DFT results

SevenNet-l3i5 (machine-learned potential) run on ZnY₆Ag (P-6m2) finished: atomic volume = 27 Å³/atom
PET-OMat-S (machine-learned potential) run on In2GaAl2N5 (R3m) finished: atomic volume = 13 Å³/atom
GFN1-xTB (tight binding) run on ordered Zr₀.₂₅Ti₀.₇₅O₂ (P2/m), (100) in-plane biaxial strain of -3% finished: atomic volume = 10 Å³/atom
DFT-PBEsol run on scandium tantalate (ScTaO₄) (Cmmm) finished: atomic volume = 12 Å³/atom